A sheet of PtO2 (P63mc) (5 layers) was studied in PBE+D3(BJ), where its average nearest-neighbor distance equals 2.045 Å, its z_max − z_min of the atomic positions equals 18.93 Å and its average layer-to-layer distance equals 4.258 Å. B20 nickel monosilicide (001) (film thickness 4.5 Å) was studied in PBE, where its average nearest-neighbor distance equals 2.300 Å, its distance between the top and bottom atomic planes of the slab equals 2.856 Å and its minimum atomic pair distance r_min equals 2.283 Å. cuprite red copper oxide (111) (film thickness 4.9 Å) was studied in PBEsol, where its average nearest-neighbor distance equals 1.824 Å, its distance between the top and bottom atomic planes of the slab equals 3.911 Å and its minimum atomic pair distance r_min equals 1.804 Å. Within PBEsol, the (11-20) surface of δ-WN (P-6m2) (8.5 Å film) is found to have an average nearest-neighbor distance of 2.119 Å, a distance between the top and bottom atomic planes of the slab of 6.973 Å and a minimum atomic pair distance r_min of 2.080 Å. The (11-20) surface of GaAlP2 (P3m1) (9.6 Å film) was studied in r2SCAN, where its average nearest-neighbor distance equals 2.332 Å, its distance between the top and bottom atomic planes of the slab equals 8.030 Å and its minimum atomic pair distance r_min equals 2.288 Å. The (11-20) surface of Cs2PtCl3I3 (R3m) (8.0 Å film) was studied in PBE, where its average nearest-neighbor distance equals 2.743 Å, its distance between the top and bottom atomic planes of the slab equals 7.580 Å and its minimum atomic pair distance r_min equals 2.387 Å. ordered Mg0.6Cd0.4O (010) (Immm) (film thickness 6.7 Å) was studied in PBEsol, where its average nearest-neighbor distance equals 2.151 Å, its distance between the top and bottom atomic planes of the slab equals 4.636 Å and its minimum atomic pair distance r_min equals 2.074 Å. Within r2SCAN+D3(BJ), a two-dimensional (2D) nanosheet of ordered W0.5Mo0.5S1.25Se0.75 (Cm) (2L) is found to have an average nearest-neighbor distance of 2.430 Å, a z_max − z_min of the atomic positions of 9.823 Å and an average layer-to-layer distance of 6.368 Å. Within PBE, the (001) facet of AlPO4 (aluminium orthophosphate) (P2_1) (film thickness 9.0 Å) is found to have an average nearest-neighbor distance of 1.568 Å, a distance between the top and bottom atomic planes of the slab of 7.128 Å and a minimum atomic pair distance r_min of 1.475 Å. layered perovskite Sr2VO4 (001) (film thickness 19.1 Å) was studied in PBE, where its average nearest-neighbor distance equals 2.123 Å, its distance between the top and bottom atomic planes of the slab equals 16.77 Å and its minimum atomic pair distance r_min equals 1.915 Å. Within PBE, NaCl-type cadmium(II) selenide (001) (film thickness 11.5 Å) is found to have an average nearest-neighbor distance of 2.784 Å, a distance between the top and bottom atomic planes of the slab of 8.841 Å and a minimum atomic pair distance r_min of 2.756 Å. Within PBEsol, V2MnFe (110) (P4/mmm) (film thickness 8.0 Å) (remark: doubtful) is found to have an average nearest-neighbor distance of 2.366 Å, a distance between the top and bottom atomic planes of the slab of 6.092 Å and a minimum atomic pair distance r_min of 2.273 Å. Within PBEsol, B2 MgAu (110) (Pm-3m) (film thickness 20.8 Å) is found to have an average nearest-neighbor distance of 2.808 Å, a distance between the top and bottom atomic planes of the slab of 18.59 Å and a minimum atomic pair distance r_min of 2.760 Å. Within PBEsol, TaNbN (11-20) (P3m1) (film thickness 6.2 Å) is found to have an average nearest-neighbor distance of 2.073 Å, a distance between the top and bottom atomic planes of the slab of 4.614 Å and a minimum atomic pair distance r_min of 2.014 Å. M'-yttrium orthotantalate (010) (P2/c) (film thickness 16.6 Å) was studied in PBE, where its average nearest-neighbor distance equals 1.978 Å, its distance between the top and bottom atomic planes of the slab equals 15.66 Å and its minimum atomic pair distance r_min equals 1.856 Å. A (001) film of ZrPt (about 8 Å thick, with Si for the outermost Pt) was studied in PBEsol, where its average nearest-neighbor distance equals 2.688 Å, its z_max − z_min of the atomic positions equals 6.407 Å and its nearest-neighbour separation between a substitutional atom and the host film equals 2.642 Å.